Simulation summary

When As7BrCuPS7 [P21/c, monoclinic] is calculated with r2SCAN+rVV10, the electrons per atom (filled shells, Cu 3d) is 9.7, the band centre from the valence band top (filled shells, Cu 3d) is -1.50 eV, the electrons per atom (filled shells, As 4s) is 1.8, the band centre from the valence band top (filled shells, As 4s) is -9.88 eV, the electrons per atom (filled shells, As 4p) is 3.0 and the electrons per atom (filled shells, P 3p) is 3.1.
We ran DFT (r2SCAN) on Ag4Au8In [Pmm2, orthorhombic] and found that its electrons per atom (filled shells, Ag 4d) is 9.9, its band centre from the Fermi level (filled shells, Ag 4d) is -4.59 eV, its electrons per atom (filled shells, Au 5d) is 9.8, its band centre from the Fermi level (filled shells, Au 5d) is -4.28 eV, its electrons per atom (filled shells, In 5s) is 1.3 and its band centre from the Fermi level (filled shells, In 5s) is -5.79 eV.
We ran DFT (r2SCAN) on Au15La2Sn2 [R-3m, rhombohedral] and found that its electrons per atom (filled shells, La 5d) is 2.0, its band centre from the Fermi level (filled shells, La 5d) is -3.23 eV, its electrons per atom (filled shells, La 4f) is 0.2, its band centre from the Fermi level (filled shells, La 4f) is -2.55 eV, its electrons per atom (filled shells, Au 5d) is 9.7 and its band centre from the Fermi level (filled shells, Au 5d) is -4.57 eV.
We ran DFT (r2SCAN) on GaNbV2 [P4/mmm, tetragonal] and found that its electrons per atom (filled shells, Nb 4d) is 4.4, its band centre from the Fermi level (filled shells, Nb 4d) is -2.30 eV, its electrons per atom (filled shells, V 3d) is 3.9, its band centre from the Fermi level (filled shells, V 3d) is -1.84 eV, its electrons per atom (filled shells, Ga 4s) is 1.2 and its band centre from the Fermi level (filled shells, Ga 4s) is -7.03 eV.
When Ba6O18Sc2W3 [R-3m, rhombohedral] is calculated with DFT (r2SCAN), the electrons per atom (filled shells, O 2p) is 5.1 and the band centre from the valence band top (filled shells, O 2p) is -2.00 eV.
When IKO6Sn [P312, trigonal] is calculated with DFT (r2SCAN), the electrons per atom (filled shells, K 3p) is 6.0, the band centre from the valence band top (filled shells, K 3p) is -10.15 eV, the electrons per atom (filled shells, Sn 5s) is 0.7, the band centre from the valence band top (filled shells, Sn 5s) is -6.12 eV, the electrons per atom (filled shells, Sn 5p) is 0.9 and the band centre from the valence band top (filled shells, Sn 5p) is -3.60 eV.
When CuTi3V2(PO4)6 [P1] is calculated with r2SCAN+U, the electrons per atom (filled shells, Cu 3d) is 9.2, the band centre from the valence band top (filled shells, Cu 3d) is -2.70 eV, the electrons per atom (filled shells, Ti 3d) is 1.9, the band centre from the valence band top (filled shells, Ti 3d) is -6.22 eV, the electrons per atom (filled shells, V 3d) is 3.4 and the band centre from the valence band top (filled shells, V 3d) is -0.92 eV.
We ran DFT (r2SCAN) on CuPtTi2 [P4/mmm, tetragonal] and found that its electrons per atom (filled shells, Ti 3d) is 2.9, its band centre from the Fermi level (filled shells, Ti 3d) is -1.92 eV, its electrons per atom (filled shells, Pt 5d) is 8.9, its band centre from the Fermi level (filled shells, Pt 5d) is -4.21 eV, its electrons per atom (filled shells, Cu 3d) is 9.6 and its band centre from the Fermi level (filled shells, Cu 3d) is -3.36 eV.
When Sr2RhSn8 [P4/mmm] is calculated with DFT (r2SCAN), the electrons per atom (filled shells, Rh 4d) is 8.5, the band centre from the Fermi level (filled shells, Rh 4d) is -2.77 eV, the electrons per atom (filled shells, Sn 5s) is 1.6, the band centre from the Fermi level (filled shells, Sn 5s) is -7.03 eV, the electrons per atom (filled shells, Sn 5p) is 2.6 and the band centre from the Fermi level (filled shells, Sn 5p) is -2.89 eV.
When GaLa3Sn6 [Cmmm, orthorhombic] is calculated with DFT (r2SCAN), the electrons per atom (filled shells, La 5d) is 2.3, the band centre from the Fermi level (filled shells, La 5d) is -2.26 eV, the electrons per atom (filled shells, La 4f) is 0.2, the band centre from the Fermi level (filled shells, La 4f) is -1.21 eV, the electrons per atom (filled shells, Ga 4s) is 1.4 and the band centre from the Fermi level (filled shells, Ga 4s) is -5.38 eV.
We ran DFT (r2SCAN) on As4IrLa2Rh3 [P-4m2, tetragonal] and found that its electrons per atom (filled shells, Ir 5d) is 7.9, its band centre from the Fermi level (filled shells, Ir 5d) is -3.04 eV, its electrons per atom (filled shells, As 4s) is 1.5, its band centre from the Fermi level (filled shells, As 4s) is -11.99 eV, its electrons per atom (filled shells, As 4p) is 3.4 and its band centre from the Fermi level (filled shells, As 4p) is -4.39 eV.
When O8PuRhSc2 [Cmmm, orthorhombic] is calculated with r2SCAN+U, the electrons per atom (filled shells, Sc 3d) is 1.1, the band centre from the valence band top (filled shells, Sc 3d) is -3.64 eV, the electrons per atom (filled shells, Rh 4d) is 6.9, the band centre from the valence band top (filled shells, Rh 4d) is -3.56 eV, the electrons per atom (filled shells, Pu 6d) is 1.5 and the band centre from the valence band top (filled shells, Pu 6d) is -4.60 eV.
We ran r2SCAN+rVV10 on CI14Zr6 [Cmce, orthorhombic] and found that its electrons per atom (filled shells, Zr 4d) is 2.9, its band centre from the valence band top (filled shells, Zr 4d) is -2.40 eV, its electrons per atom (filled shells, C 2p) is 3.3, its band centre from the valence band top (filled shells, C 2p) is -3.10 eV, its electrons per atom (filled shells, I 5p) is 5.2 and its band centre from the valence band top (filled shells, I 5p) is -2.77 eV.
When HoRu2Si2 [I4/mmm, tetragonal] is calculated with DFT (r2SCAN), the electrons per atom (filled shells, Ho 5d) is 2.0, the band centre from the Fermi level (filled shells, Ho 5d) is -2.83 eV, the electrons per atom (filled shells, Ru 4d) is 7.6, the band centre from the Fermi level (filled shells, Ru 4d) is -2.50 eV, the electrons per atom (filled shells, Si 3p) is 2.7 and the band centre from the Fermi level (filled shells, Si 3p) is -3.60 eV.
We ran r2SCAN+U+rVV10 on TlCu(CO3)(OH) [P63/m, hexagonal] and found that its electrons per atom (filled shells, Tl 6s) is 1.8, its band centre from the valence band top (filled shells, Tl 6s) is -3.16 eV, its electrons per atom (filled shells, Tl 6p) is 0.7, its band centre from the valence band top (filled shells, Tl 6p) is -3.45 eV, its electrons per atom (filled shells, Cu 3d) is 9.2 and its band centre from the valence band top (filled shells, Cu 3d) is -3.40 eV.
We ran DFT (r2SCAN) on Ca2Au3In [Imm2] and found that its electrons per atom (filled shells, Au 5d) is 9.8, its band centre from the Fermi level (filled shells, Au 5d) is -4.77 eV, its electrons per atom (filled shells, In 5s) is 1.6, its band centre from the Fermi level (filled shells, In 5s) is -5.48 eV, its electrons per atom (filled shells, In 5p) is 2.5 and its band centre from the Fermi level (filled shells, In 5p) is -2.43 eV.